Calculated properties

hexagonal GaN, defect pair of an O dopant on a N site and a Ge dopant on a Ga site, charge state 0, Cs symmetry; r²SCAN; average O–Ga bond length over 3 bonds to the defect O 1.888 Å; total magnetic moment (spin contribution) 0 μ_B